DFT results

TPSS predicts that an isolated sheet of As4Se4BrClI2 (uniaxial strain of +0.75% parallel to the shortest primitive vector) has a harmonic average of the effective mass of holes over crystal directions of 1.016 m0. DFT (PBEsol) gives tetragonal Ba3ZrTi2O9 [P4mm] (remark: doubtful) a harmonic average of the effective mass of holes over crystal directions of 1.206 m0. DFT (PBE) gives high quartz (SiO2) (-2.4% equibiaxial strain in (0001), other strain components zero) (remark: doubtful) a harmonic average of the effective mass of holes over crystal directions of 2.256 m0. DFT (PBEsol) predicts that trigonal ZrGeSi2O8 [P3m1] (lattice parameters set to TiGeSi2O8 values) has a harmonic average of the effective mass of holes over crystal directions of 2.120 m0. RPBE predicts that rhombohedral ordered Ge0.2Si0.8 [R3m] has a harmonic average of the effective mass of holes over crystal directions of 0.195 m0. PBEsol+D3(BJ) gives monoclinic Sn2CSiO8 [C2] (biaxially strained by +3% in the (100) plane) (remark: doubtful) a harmonic average of the effective mass of holes over crystal directions of 6.750 m0. RPBE gives tetragonal Sr3Hf2SnO9 [P4/mmm] (under +1.8% shear between [110] and [001]) a harmonic average of the effective mass of holes over crystal directions of 1.384 m0. DFT (PBE) predicts that rhombohedral Li2TaNbO6 [R3] (under uniaxial strain of +1.6% in the [0001] direction) has a harmonic average of the effective mass of holes over crystal directions of 1.814 m0, a total energy per atom referenced to zero strain of 1.575 meV atom⁻¹ and a longitudinal stress in uniaxial tension (+) or compression (−) of 3.172 GPa.